tetragonal Al2LaY [P4/mmm], indium at the aluminum position, substituted fraction x = 1/16 by DFT (PBEsol) => substitution energy -0.22 eV
rhombohedral CuPt3 [R-3m], (11-20) surface, t_film = 4.1 Å by optPBE-vdW => density of states within about 0.2 eV of the Fermi level 2.041 states/eV per atom
orthorhombic HKPd [Cmcm], (1 0 0) surface, t_film = 8.2 Å by vdW-DF2 (remark: doubtful: it includes the strain energy of another functional's geometry) => surface energy 0.40 J/m²
trigonal Mg2Pd3Sb [P-3m1] by r2SCAN meta-GGA => density of states within about 0.4 eV of the Fermi level 0.347 states/eV per atom
rhombohedral potassium lanthanum sulfide (KLaS2) [R-3m], (11-20) surface, t_film = 10.6 Å by DFT (PBEsol) => surface energy 0.72 J/m²
Sr3PbZr4Se12 [Pm] by DFT (PBEsol) (remark: doubtful: the cell and its end members may not have kept one structure) => energy of mixing from SrZrSe3 and PbZrSe3 in the Pnma structure 8.163 meV/atom
Ba2IrAuGe [P4/nmm], (110) surface, 4.3 Å film by HSE06 hybrid DFT => work function 2.90 eV
Ca2Cu2Ga, slab model of the (100) surface, around 8 angstroms thick, outermost calcium swapped out for barium by HSE06 hybrid DFT => density of states within about 0.2 eV of the Fermi level 0.504 states/eV per atom
triclinic CdHg5S6 [P1], silver at the cadmium position, substituted fraction x = 1/4 by HSE06+D3(BJ) => computed widest gap near the Fermi level 1.241 eV, computed gap between filled and empty levels 0.596 eV, net spin moment of the cell 1 μB, largest spin moment on one atom 0.233 μB
monoclinic manganous carbonate (MnCO3) [P2/c] by MS-B86bl (remark: not the ground state) => largest spin moment on one atom 4.592 μB [measured: MnCO3 (calcite, R-3c): ordered moment = 5 μB (for Mn)]
TiZnIn2 [P4/mmm], Au substituting for Zn, 1 in 8 by DFT (PBEsol) => substitution energy -0.62 eV
Ag3Al7 [C2/m], (110) surface, 8.7 Å film by HSE06 hybrid DFT => computed band gap 0.00 eV
monoclinic C2Hf4N3Zr [C2/m], (1 0 0) surface, t_film = 4.7 Å by DFT (PBEsol) => density of states within about 0.2 eV of the Fermi level 0.515 states/eV per atom
rhombohedral AgMg4Pt2 [R-3m], (0001) surface, t_film = 14.2 Å by PET-MAD-S 1.6 (machine-learned potential) => surface energy 0.92 J/m²
YS2 [P21/c] by r2SCAN meta-GGA => mean electron mass 0.39 electron masses
RhSi2Y2, slab model of the (100) surface, ≈13-Å-thick layer, indices in the ordered crystal's lattice basis by AM05 => work function 2.99 eV
tetragonal Nb6Ta [I4/mmm], (1 0 0) surface, t_film = 8.2 Å by HSE06 hybrid DFT => computed band gap 0.00 eV
Nb3GaN [Cmcm] by r2SCAN meta-GGA => elastic Debye temperature 473.9 K
orthorhombic Ga2In3PSb4 [Imm2], (1 0 0) surface, t_film = 8.8 Å by DFT-LDA => ionization potential 4.64 eV
Ca3Ag2Zn [Cmmm] by r2SCAN meta-GGA => lattice constant a 5.178 Å, lattice constant b 15.56 Å, lattice constant c 3.695 Å
PtTe, (101) film, about 14 Å thick, with Se for the outermost Te by r2SCAN meta-GGA => ionization potential 5.36 eV
tetragonal CuTiZr [P4/nmm], hafnium at the titanium position, substituted fraction x = 1/8 by r²SCAN+rVV10+SOC => density of states within about 0.4 eV of the Fermi level 0.712 states/eV per atom
hexagonal AgAs2AuCa2 [P-6m2], (11-20) surface, t_film = 6.6 Å by r²SCAN+SOC => ionization potential 4.42 eV
rhombohedral Rh3Sn4 [R-3m], (11-20) surface, t_film = 10.2 Å by vdW-DF-cx (remark: doubtful: it includes the strain energy of another functional's geometry) => surface energy 1.42 J/m²